Q: What does r²SCAN give for MgZnHgO₃ [P2/m]?
A: The V/N is 12 Å^3/atom.